- the reaction Ru(C6H6)(chd)* → Ru(C6H6)* + chd* on Ru(0001) precovered with 10.1 H per nm², 1.59 nm² cell, chd: 1,3-cyclohexadiene: rev-vdW-DF2 (remark: this method missed its lab check on clean surfaces' barriers; the search may have missed a lower arrangement of the layer; only an estimate, as no saddle converged) activation barrier from the adsorbed reactant 5.40 eV, energy of the transition state relative to the gas-phase reactant 3.96 eV
- CH3CH* → CH3C* + H* on C49 TiSi2(021) (Si-terminated, a < c < b setting): r2SCAN+rVV10//rev-vdW-DF2 (remark: the same calculation in rev-vdW-DF2 missed its lab check) activation barrier from the adsorbed reactant 0.74 eV
- surface reaction CH2CH* → C2H2* + H* on the Si-terminated MnP-type RhSi(011) surface (axes b < a < c): RPBE//rev-vdW-DF2 activation barrier from the adsorbed reactant 1.46 eV
- reaction Al(Me-amd)(CH3)* → Al(CH3)* + Me-amd* on Cu(111), Me-amd: N,N'-dimethylacetamidinate: r2SCAN+rVV10//rev-vdW-DF2 (remark: the same calculation in rev-vdW-DF2 missed its lab check) activation barrier from the adsorbed reactant 0.93 eV
- loss of one F atom from adsorbed SiH2F2 to the surface, forming SiH2F* and F*, on Si-terminated TaSi2(10-12): rev-vdW-DF2 (remark: this method missed its lab check) activation barrier from the adsorbed reactant 0.58 eV, energy of the transition state relative to the gas-phase reactant -0.23 eV
- dissociation of Ru(cyclo[CCHCHCHCH])* into Ru* and cyclo[CCHCHCHCH]* on the Al-terminated RuAl(100) surface: r2SCAN+rVV10//rev-vdW-DF2 (remark: the same calculation in rev-vdW-DF2 missed its lab check; DFT didn't follow the whole path) activation barrier from the adsorbed reactant 1.61 eV
- CH2CH2CH2C* dissociation to CHCH2CH2C* + H* at the (111) surface of iridium: rev-vdW-DF2 (remark: this method missed its lab check) activation barrier from the adsorbed reactant 0.49 eV
- the reaction BN* → B* + N* on Ni/Si-terminated NiSi(111): optB88-vdW//rev-vdW-DF2 (remark: the same calculation in rev-vdW-DF2 missed its lab check; the barrier may be far too high, as the path may not begin at the reactant's lowest pose) activation barrier from the adsorbed reactant 1.63 eV
- the reaction CH3CH2C(O)CHCHCCHCH* → CH3CH2C(O)CCHCCHCH* + H* on Mo(110): optB88-vdW//rev-vdW-DF2 (remark: the same calculation in rev-vdW-DF2 missed its lab check) activation barrier from the adsorbed reactant 0.36 eV
- splitting of surface-bound Al(C2H5)2(acac) into Al(C2H5)2 and acac adsorbates on the NiAl(110) surface terminated by aluminum and nickel, acac: acetylacetonate: RPBE//rev-vdW-DF2 (remark: DFT didn't follow the whole path; the reactant is unbound in this method, so this means little) activation barrier from the adsorbed reactant 1.00 eV
- SiCl3F* → SiCl3* + F* on the Si-terminated tetragonal MoSi2(112) surface: RPBE//rev-vdW-DF2 (remark: the reactant is unbound in this method, so this means little) activation barrier from the adsorbed reactant 1.36 eV
- ligand loss from Ti(CH3CH(CH3)O)4* to give Ti(CH3CH(CH3)O)3* and CH3CH(CH3)O* on aluminum-terminated Al3Ti(110): optB88-vdW//rev-vdW-DF2 (remark: the same calculation in rev-vdW-DF2 missed its lab check) activation barrier from the adsorbed reactant 0.78 eV, energy of the transition state relative to the gas-phase reactant -2.69 eV
- decomposition of chemisorbed or physisorbed ScBr2 to surface-bound ScBr and Br on Al/Sc-terminated Al3Sc(111): optB88-vdW//rev-vdW-DF2 (remark: the same calculation in rev-vdW-DF2 missed its lab check) activation barrier from the adsorbed reactant 0.93 eV
- W(C6H6)2* → W(C6H6)* + C6H6* on Si-terminated tetragonal WSi2(112): optB88-vdW//rev-vdW-DF2 (remark: the same calculation in rev-vdW-DF2 missed its lab check; the path may rise further; the barrier may be far too high, as the path may not begin at the reactant's lowest pose; only an estimate, as no saddle converged) activation barrier from the adsorbed reactant 2.08 eV, energy of the transition state relative to the gas-phase reactant 0.70 eV
- the reaction CH2C(O)CHC(CH2)O* → CH2CCHC(CH2)O* + O* on Sc/Si-terminated ScSi(010) (axes c < a < b): r2SCAN+rVV10//rev-vdW-DF2 (remark: the same calculation in rev-vdW-DF2 missed its lab check) activation barrier from the adsorbed reactant 1.86 eV
- surface reaction Zn(C2H5)(hfac)(ads) → Zn(C2H5)(ads) + hfac(ads) on Rh(111), hfac: hexafluoroacetylacetonate: r2SCAN+rVV10//rev-vdW-DF2 (remark: the same calculation in rev-vdW-DF2 missed its lab check; the slab's lower magnetic state isn't used) activation barrier from the adsorbed reactant 0.34 eV, energy of the transition state relative to the gas-phase reactant -3.05 eV
- the reaction SiHOCH3* → CH3O* + SiH* on Si-terminated NbSi2(10-12): optB88-vdW//rev-vdW-DF2 (remark: the same calculation in rev-vdW-DF2 missed its lab check; the surface itself rearranges) activation barrier from the adsorbed reactant 0.28 eV
- decomposition of chemisorbed or physisorbed C2H5 to surface-bound C2H4 and H on N/Ti-terminated TiN(100): rev-vdW-DF2 (remark: this method missed its lab check) activation barrier from the adsorbed reactant 1.22 eV
- TiHF3(ads) → TiF3(ads) + H(ads) on Al-terminated γ-TiAl(110): r2SCAN+rVV10//rev-vdW-DF2 (remark: the same calculation in rev-vdW-DF2 missed its lab check; the saddle is mainly another motion than the bond's breaking; the slab's lower magnetic state isn't used) activation barrier from the adsorbed reactant 0.58 eV
- CH3N(C)CH3* dissociation to CH3N(C)CH2* + H* at the (110) surface of tungsten: optB88-vdW//rev-vdW-DF2 (remark: the same calculation in rev-vdW-DF2 missed its lab check) activation barrier from the adsorbed reactant 0.77 eV
- loss of one O atom from adsorbed MoO2Cl2 to the surface, forming MoOCl2* and O*, on Si-terminated Mo5Si3(110): optB88-vdW//rev-vdW-DF2 (remark: the same calculation in rev-vdW-DF2 missed its lab check; the saddle has no imaginary mode on a rigid slab; the barrier may be too low, as DFT didn't follow the whole path; it probably has a faster way to split) activation barrier from the adsorbed reactant 0.18 eV, energy of the transition state relative to the gas-phase reactant -2.38 eV
- reaction AlCpCl* → Al(Cp)* + Cl* on Al/Rh-terminated RhAl(110): RPBE//rev-vdW-DF2 activation barrier from the adsorbed reactant 0.21 eV
- the reaction AlH(iPr-amd)* → Al(iPr-amd)* + H* on Al-terminated θ-CuAl2(001), iPr-amd: N,N'-diisopropylacetamidinate: RPBE//rev-vdW-DF2 (remark: the top lies below the separated reactants or products) activation barrier from the adsorbed reactant -0.27 eV
- loss of one Br atom from adsorbed SiBr2 to the surface, forming SiBr* and Br*, on Si-terminated Mo3Si(110): optB88-vdW//rev-vdW-DF2 (remark: the same calculation in rev-vdW-DF2 missed its lab check) activation barrier from the adsorbed reactant 0.26 eV, energy of the transition state relative to the gas-phase reactant -2.21 eV
- decomposition of chemisorbed or physisorbed AlH3 to surface-bound AlH2 and H on Al/Ir-terminated IrAl(110): rev-vdW-DF2 (remark: this method missed its lab check; a bond is so stretched that an adsorbate may be little more than its pieces) activation barrier from the adsorbed reactant 0.12 eV
- the reaction Co(cyclo[CCHCHCHCH])(Cp)* → Co(Cp)* + cyclo[CCHCHCHCH]* on Al/Co-terminated CoAl(110): optB88-vdW//rev-vdW-DF2 (remark: the same calculation in rev-vdW-DF2 missed its lab check; the program warned about an electronic state) activation barrier from the adsorbed reactant 0.83 eV
- loss of one O atom from adsorbed HCHO to the surface, forming CH2* and O*, on Si-terminated NiSi2(111): r2SCAN+rVV10//rev-vdW-DF2 (remark: the same calculation in rev-vdW-DF2 missed its lab check) activation barrier from the adsorbed reactant 1.04 eV, energy of the transition state relative to the gas-phase reactant -0.57 eV
- COH* → CO* + H* on the Mo/N-terminated β-Mo2N(001) surface: optB88-vdW//rev-vdW-DF2 (remark: the same calculation in rev-vdW-DF2 missed its lab check) activation barrier from the adsorbed reactant 0.94 eV
- decomposition of adsorbed CH2C(O)CHCC to adsorbed CCCHCO and adsorbed CH2 on the Co(0001) surface: rev-vdW-DF2 (remark: this method missed its lab check) activation barrier from the adsorbed reactant 0.65 eV